Calculated properties

* Co/Si-terminated CoSi2(110) with adsorbed CH3CHO: rev-vdW-DF2 (remark: this method missed its lab check) adsorption energy, with more negative values meaning stronger binding -1.73 eV, formation energy w.r.t. CH4(g) + H2O(g) + H2(g) 0.82 eV
* NF3 on fluorinated wurtzite ZnO(10-10), surface F density 11.9 × 10¹⁴ cm⁻², not dissociated, surface concentration 0.75E14 cm-2: RPBE-D3//r²SCAN+rVV10 (remark: not checked against measurements; the surface is metastable, as it has a lower form; at best metastable, as a reacted form is lower in r2SCAN+rVV10) Ead (negative values indicate attraction to the surface) -0.02 eV
* GaMe3 adsorbed on hydroxylated hexagonal La2O3(0001), with 10.0 OH per nm², coverage 0.83 per nm², intact: rev-vdW-DF2//r²SCAN+rVV10 (remark: not checked against measurements; one of several forms of this termination; the surface is metastable, as it has a lower form; a bond of the surface opens) Ead (negative values indicate attraction to the surface) -1.35 eV
* CO on β-Si3N4(0001) with surface coverages of 6.0 OH/nm² and 6.0 NH/nm², not dissociated, surface concentration 0.67E14 cm-2: RPBE-D3//r²SCAN+rVV10 (remark: not checked against measurements; the surface is metastable, as it has a lower form) Ead (negative values indicate attraction to the surface) -0.17 eV
* TiCl4 on Al-terminated γ-TiAl(110): optB88-vdW//rev-vdW-DF2 (remark: the same calculation in rev-vdW-DF2 missed its lab check) adsorption energy, with more negative values meaning stronger binding -2.50 eV, formation energy w.r.t. Ti(s) + HCl(g) + H2(g) -7.56 eV
* MoOCl4 adsorbed on α-cristobalite SiO2(101) with 4.9 single silanols per nm², coverage 0.61 per nm², intact: CCSD(T)-corrected RPA+rSE//r²SCAN+rVV10 (remark: not checked against measurements) Ead (negative values indicate attraction to the surface) -0.90 eV
* Ta(NMe2)5 adsorbed on amorphous InGaZnO4 with 6.9 OH per nm², coverage 0.86 per nm², intact: ωB97M-V//r²SCAN+rVV10 (remark: not checked against measurements; one small patch, and a learned potential made the glass; the surface is metastable, as it has a lower form; at best metastable, as a reacted form is lower in r2SCAN+rVV10) Ead (negative values indicate attraction to the surface) -2.01 eV
* In(NMe2)3 adsorbed on hydroxylated bixbyite In2O3(111), with 3.4 bridging OH per nm², not dissociated, surface concentration 0.56E14 cm-2: r²SCAN+rVV10 (remark: not checked against measurements; counts from the monomer, though the vapour can be largely dimers; at best metastable, as a reacted form is lower in r2SCAN+rVV10; a bond of the surface opens) Ead (negative values indicate attraction to the surface) -3.32 eV